Calculated properties

r2SCAN+rVV10 run on tetragonal potassium dichloroargentate (KAgCl₂) [P4/mmm] finished: density = 3.52 g/cm³, energy above competing phases = 55 meV/atom, cohesive energy = 3.10 eV/atom
HSE06 run on tetragonal Sn₂InBr₅ [I4/mcm] finished: calculated band gap = 2.96 eV